Simulation summary

## KLi$_{2}$As (space group R3m)
MS0 results
calculated smallest direct gap: 0.811 eV

## CsNdS2 (space group P63/mmc), +3% biaxial strain in the (0001) plane, other dimensions held
DFT (r2SCAN) results
largest spin moment on one atom: 3.029 μB
energy relative to the unstrained cell: 16.30 meV/atom
mean in-plane stress, positive in tension: 2.635 GPa

## 3R-MoSe$_{2}$, biaxially strained by +1.2% in the (0001) plane
vdW-DF-cx results
calculated smallest direct gap: 1.381 eV
experimental value: unstrained MoSe2 (2H, P63/mmc): smallest direct gap = 1.6 eV

## double perovskite Ba$_{2}$ScTaO$_{6}$
DFT (LDA) results
energy of formation: -3.64 eV per atom

## ZrAg$_{2}$ (space group I4/mmm), cell parameters taken from YAg$_{2}$
optB88-vdW results
lowest optical phonon at the zone centre (negative if imaginary): 94.04 cm⁻¹

## MgHg2Zn3Se6 (space group P3m1)
MACE-MPA-0+D3(BJ) (machine-learned potential) results
remark: without LO-TO splitting
top optical phonon: 299 cm⁻¹

## Y$_{4}$LiZn (space group P4/mmm)
DFT-PBEsol results
volume: 25.8 Å³ per atom

## In2AlNP2 (space group I-4m2)
hybrid DFT (HSE06) results
calculated smallest direct gap: 0.757 eV
hole mass (harmonic mean over directions): 0.242 m_e
shear modulus (Hill average): 45.80 GPa
Young's modulus (Hill average): 118.3 GPa
elastic constant C11: 170.6 GPa
elastic constant C12: 41.23 GPa

## MgS (space group R3m)
hybrid DFT (HSE06) results
calculated band gap: 4.53 eV

## Mo2Te8TiW (space group Pmm2)
DFT (LDA) results
remark: doubtful: it includes the strain energy of another functional's geometry
energy of formation: -0.28 eV per atom

## LuCoH$_{6}$ (space group R$\bar{3}$m), cell parameters taken from LaCoH$_{6}$
GAM results
lowest optical phonon at the zone centre (negative if imaginary): -317.3 cm⁻¹
mean electronic relative permittivity: 7.686
long-wavelength refractive index (mean over directions): 2.772
birefringence (extraordinary less ordinary index): 0.186

## Li$_{3}$LaP$_{2}$ (space group P$\bar{3}$m1)
DFT-PBEsol results
calculated smallest direct gap: 0.773 eV

## Y2Cu2GeSn (space group P-6m2)
DFT (r2SCAN) results
remark: without LO-TO splitting
top optical phonon: 240 cm⁻¹

## CdSn$_{3}$Se$_{4}$ (space group Pm$\bar{3}$m)
DFT (LDA) results
bulk modulus: 64 GPa

## alpha-PbO2-type SnO$_{2}$, biaxially strained by +1.6% in the (001) plane
DFT (r2SCAN) results
lowest optical phonon at the zone centre (negative if imaginary): 143.8 cm⁻¹
mean electronic relative permittivity: 4.282
long-wavelength refractive index (mean over directions): 2.069
experimental value: unstrained SnO2 (P42/mnm): electronic permittivity = 4.1 (approximate value), refractive index = 2.04

## AlScN$_{2}$ (space group C2/m)
DFT-PBEsol results
remark: doubtful
static permittivity: 44.4